Calculated properties

Sn2Cu3Ag3 [Pm] was studied in MACE-MPA-0 (machine-learned potential), where its bulk modulus equals 81 GPa.

Within MACE-MPA-0+D3(BJ) (machine-learned potential), Al2PAs [R3m] is found to have a bulk modulus of 96 GPa.

Within Stillinger-Weber (force field), Zn2Hg3S3Se2 [R3m] is found to have a bulk modulus of 71 GPa.

Experimentally, Ga2O3 (β, C2/m) has a bulk modulus of 185 GPa (Voigt average from measured single-crystal stiffnesses). Ga2O3 [P-3m1] was studied in CHGNet 0.3.0 (machine-learned potential) (remark: doubtful: it relaxed to a cell whose proportions differ from the given one's by over 8%), where its bulk modulus equals 44 GPa.

Within PET-OMat-S (machine-learned potential), GeWO5 [Pmc2_1] is found to have a bulk modulus of 190 GPa.

Within PET-MAD-S 1.6 (machine-learned potential), ThTiB4 [Cmmm] is found to have a bulk modulus of 179 GPa.

Within MACE-MPA-0+D3(BJ) (machine-learned potential), AgH4AsO4 [P2/m] is found to have a bulk modulus of 43 GPa.

Within SevenNet-l3i5 (machine-learned potential), SnCdZn2O4 [P1] is found to have a bulk modulus of 89 GPa.